| Crystal | Symmetry | System | Method | Frequency of the lowest Γ-point optical mode (negative values denote imaginary frequencies) [1/cm] |
|---|---|---|---|---|
| TiFe2Al | P4/mmm | -2.25% biaxial strain parallel to (100) | vdW-DF2 | 185.8 |
| C10F4N4S4 | P2_1/c | - | r²SCAN+D3(BJ) | 14.02 |
| Ba2AlTaO6 | Fm-3m | - | SevenNet-0 (machine-learned potential) | 125.8 |
| InAgTeSe | P2/m | - | PET-MAD-S 1.6 (machine-learned potential) | -25.56 |
| PdNiCuSn | Pmmm | +1.2% shear strain between [001] and [010] | MACE-MPA-0 (machine-learned potential) | 99.48 |
| LaNiO6I | P312 | - | CHGNet 0.3.0 (machine-learned potential) | 85.00 |
| TaNb2W4Mo | R-3m | - | MACE-MPA-0 (machine-learned potential) | 119.9 |
| AgAl3As2Se2 | P-4m2 | - | PET-OMat-S (machine-learned potential) | 41.09 |
| Ti3CrAl2C2 | P3m1 | - | SevenNet-0 (machine-learned potential) | 69.45 |
| SrPdCuZn | R3m | - | MACE-MPA-0 (machine-learned potential) | 65.53 |
| SrMg5 | P6/mmm | - | PBEsol | 54.37 |
| HfWO5 | Cm | - | PET-OMat-S (machine-learned potential) | 34.50 |